First-principles data

Compound, Symmetry, Functional, Remark, Formation energy [eV/atom]
CsRbNa2S2, P4mm, PET-MAD-S 1.6 (machine-learned potential), -, -1.31
TaNb2, Cmmm, HSE06 hybrid DFT, doubtful: it includes the strain energy of another functional's geometry, 0.00
K2YO6I, No. 225, MACE-MPA-0 (machine-learned potential), -, -1.87
Rb4I3BrF4, No. 38, PET-MAD-S 1.6 (machine-learned potential), -, -2.04
Sr2HfS4, No. 55, r2SCAN+D3(BJ), doubtful: it includes the strain energy of another functional's geometry, -2.28
Ti2V3Ni, No. 166, RPA@r2SCAN, -, -0.11
CdAt2, No. 166, rVV10, -, -0.60
In3Ga3SeS2Te3, No. 1, rVV10, -, -0.41
SbAlNP, No. 17, r2SCAN meta-GGA, -, -0.15
CaLaNb2O6, No. 155, GGA-PBEsol, -, -2.87
Li2TlBiO4, No. 121, r2SCAN+D4, -, -1.40
NiPt3Co4, No. 21, GGA-PBEsol, -, -0.04
RbGeSbI6, P312, r2SCAN+SOC, -, -0.79
Ge2Sn5Si, No. 35, HSE06 hybrid DFT, -, 0.17
Ti2Mg, No. 139, GGA-PBEsol, -, 0.03
Li2SiSSe2, No. 36, r2SCAN meta-GGA, -, -1.07
GeNi3Si2, No. 99, DFT-LDA, -, -0.28
GaAl3N2Sb2, No. 115, SCAN+rVV10, -, -0.64
TaPt2S2Se4, P3m1, r2SCAN+rVV10, -, -0.63
Zn4HgS5, No. 160, GGA-PBEsol, -, -0.68
HgZn3Se4, No. 156, r2SCAN meta-GGA, -, -0.67
Cu3Al3SiSe8, No. 81, PET-OMAD-S (machine-learned potential), -, -0.56
NbSiP, No. 129, HSE06 hybrid DFT, -, -0.79
CuAl2Se3I, Cm, GGA-PBEsol, -, -0.68